| Formula | Space group | System | Functional | Distance of the chlorine atom from its nominal lattice position [Å] |
|---|---|---|---|---|
| Cu | Fm-3m | C-Cl pair (interstitial C and Cl on Cu's site), 108-site supercell, 3.93 Å apart, sharing 1 host neighbour, C beside 6 Cu | r2SCAN | 0.18 |